* AlN, Pt on the Al site, charge +2, spin 1/2, about Cs symmetry, nucleus: Pt with 4 N at 1.97 to 2.03 Å, part of the defect and with the most spin: r²SCAN on HSE06 geometries (remark: transition-metal guests' couplings missed their lab check; much of the isotropic part may be the PAW potential's error; the orbital term is left out, and may be large; in a test radical the isotropic part was over 25% off the all-electron value) isotropic ¹⁹⁵Pt hyperfine coupling constant A_iso -677 MHz